Calculations on CoNi2Al2 (Imm2) with PBE yield an E_f of -0.2 eV/atom.
Calculations on YInAlN3 (P3m1) with optB88-vdW yield a volume of 12 A^3/atom.
Calculations on thortveitite-type Mn2P2O7 (C2/m) with HSE06 yield a computed electronic band gap of 4.4 eV.
Calculations on HfNbTi2O8 (Pmmm) with r2SCAN yield an average DOS within approximately ±0.4 eV of the Fermi level of 0.458 states/eV per atom.